DFT results

- (0001) face of beta-Si<sub>3</sub>N<sub>4</sub> bearing 6.0 NH<sub>2</sub> and 6.0 NH species per square nanometre, surface N atom (bonded to 2 H and Si, and to Al of the adsorbate; donating an H bond to N; level with the adsorbate-free surface's top heavy atom; one of 2 alike) beside the adsorbed product of the step N-H* + AlMe2(OiPr) → N-AlMe(OiPr)* + CH4, at a coverage of 0.67/nm²: r²SCAN on r²SCAN+rVV10 geometries (remark: the product may have lower forms) ground-state QTAIM charge of N -1.64 e, Bader atomic charge q(N) in the core-hole final state, hole charge counted -1.46 e, spread of the N 1s initial-state shifts across like atoms (highest minus lowest) 0.21 eV
- α-cristobalite SiO<sub>2</sub>(101) surface with 4.9 Si-CH<sub>3</sub> groups per nm², N atom (in C4H12N2Sn, which has no bond to the surface; bonded to 2 C and Sn; one of 2 alike) of reacted Sn(NMe2)4 (split into C7H21N3Sn (with CH3 from the slab, with no bond to the surface) and C2H6N (on Si)), at a coverage of 0.61/nm²: r²SCAN on r²SCAN+rVV10 geometries (remark: other products may be lower) ground-state QTAIM charge of N -1.27 e, Bader atomic charge q(N) in the core-hole final state, hole charge counted -1.19 e, adsorbate Bader electron gain in the core-hole state (overstates charge transfer) 0.09, spread of the N 1s initial-state shifts across like atoms (highest minus lowest) 0.13 eV
- wurtzite gallium nitride, defect pair of F in an interstitial position and P at the N position, charge state -1: r2SCAN Bader charge on a single N atom at 3.6 Å from the defect centre -1.62 e, Bader charge on a single Ga atom at 3.9 Å from the defect centre 1.62 e, Bader charge on a single N atom at 4.1 Å from the defect centre -1.61 e
- wurtzite aluminum nitride [P6<sub>3</sub>mc, no. 186], Ru at the Al position, charge +1, atom: N with 3 Al at 1.91 to 1.92 Å and 1 Ru at 1.95 Å, 1.9 Å from the defect: r2SCAN N Bader charge q (ground state) -1.92 e, change in N Bader charge relative to the perfect crystal 0.48 e